dried amorphous SiO2, with strained, exposed Si and 1.4 free OH per nm², C atom (in C5H7O2; bonded to 3 H and C; C-C 1.48 Å) of reacted acetylacetone (enol) (split into C5H7O2 (on Si) and H (on O)), coverage 0.69 per nm² by r2SCAN+rVV10 (remark: one small patch, and a learned potential made the glass; the surface is metastable, as it has a lower form; other products may be lower) -> C–H bond length 1.09 Å, z − z(top heavy atom of the adsorbate-free surface) 2.5 Å
H interstitial in amorphous InGaZnO4 (cooling rate 3 K/ps) by HISS (remark: a learned potential made the glass; not checked against measurements; leaves out levels buried in the valence band; some of its traps are shallow in r2SCAN, and may ionise in a larger cell) -> standard deviation over sites of the filled Kohn-Sham defect level (charge -1, as a hydroxyl beside two trapped electrons) 0.59 eV
SiMe3Cl adsorbed on Ge(100)-(2×1), with one Cl on each dimer atom, coverage 0.78 × 10¹⁴ cm⁻², molecular state by HSE06-D3//r2SCAN+rVV10 (remark: not checked against measurements) -> adsorption energy E_ads (negative = exothermic) -0.35 eV
aqueous conversion of [Fe(C5H7O2)(H2O)4]⁺ (octahedral, quintet, ligand bound by 2 carbonyl O) to [Fe(C5H7O2)(H2O)3]⁺ (trigonal bipyramidal, quintet, ligand bound by 2 carbonyl O), balanced by liquid water; ligand, in any protonation state: acetylacetonate by PBE0-D3(BJ)/SMD//B3LYP-D4 with no outer waters (remark: not checked against measurements) -> standard Gibbs free energy change at 25 °C 10.2 kJ mol⁻¹
amorphous Al2O3, reaction Al-O + CH3OH → Al-OCH3 + H-O of one molecule with one Al-O bond, at one 1.73 Å bond picked for a low transition state, with the attacked Al bonded to 4 O, and the leaving O to 3 Al at angles of 127° and 134° to the bond, at the transition state by r2SCAN+rVV10 (remark: a learned potential made the glass; other bonds change too; the attacked bond doesn't fully break) -> magnitude of the imaginary frequency with all other glass atoms fixed 659 1/cm, distance between the attacked Al and the leaving O 1.77 Å, r(Al_attacked–O_molecule) 2.02 Å, separation between the incoming molecule's O and the transferred H 1.19 Å, O(leaving)–H(transferred) distance 1.25 Å
otherwise H-saturated Si(001)(2×1), reaction Cl* + H* → HCl(g) (recombinative desorption; both atoms leave one Ge atom) with both atoms from the first of two neighbouring top atoms that aren't dimerised (GeH-Cl and GeH-H), lateral cell area of 2.36 nm² by ωB97M-V//r2SCAN+rVV10 (remark: r2SCAN+rVV10 missed its lab check on barriers) -> activation energy Ea 2.19 eV, reverse activation energy from the adsorbed products 0.79 eV
beta-trisilicon tetranitride, oxygen-oxygen pair (O_{i}–O_{i}), charge -1, spin 1/2, about C1 symmetry, nucleus: Si with 4 N at 1.72 to 1.74 Å, 2.61 Å from the atom with the most spin by PBEsol on HSE06 geometries (remark: the isotropic part lacks core polarization) -> ²⁹Si isotropic hyperfine coupling constant -52.0 MHz, A_dip(²⁹Si) (A∥ = A_iso + 2A_dip) -4.72 MHz
aqueous conversion of [CoCl4(OH)]²⁻ (trigonal bipyramidal, quintet) to [CoCl4(OH)(H2O)]²⁻ (octahedral, quintet), equation balanced using liquid H2O by LC-ωPBE-D3(BJ)/SMD//B3LYP-D4 with no outer waters (remark: not checked against measurements) -> standard Gibbs free energy change at 25 °C 29.9 kJ mol⁻¹